First-principles data

monoclinic (P21/c) ZrO2 with Mg on 3.12% of the cation sites and compensating vacancies on 1.56% of the O sites (clamped to the polar phase's (111) plane at +1% biaxial strain, in its own lowest orientation, one quasi-random Zr31MgO63 cell) was studied in HSE06 on r2SCAN+rVV10 geometries (remark: not checked against measurements; the monoclinic phase is strongly distorted), where its E_HOMO − E_HOMO(polar Pca2_1 film), anion-aligned equals -0.15 eV and its anion-aligned conduction band edge, with the polar Pca21 film's conduction band edge as zero equals -0.29 eV.
Within HSE06 on r2SCAN+rVV10 geometries, vacancy-compensated Ca-doped HfO2 (monoclinic, P21/c) with 3.12% Ca on cation sites and 1.56% vacancies on O sites (εxx = εyy = +2% referred to the polar phase's (111) plane, this phase's own lowest-energy orientation, one SQS realization, Hf31CaO63) (remark: not checked against measurements) is found to have an E_HOMO − E_HOMO(polar Pca2_1 film), anion-aligned of -0.11 eV and an anion-aligned conduction band edge, with the polar Pca21 film's conduction band edge as zero of -0.07 eV.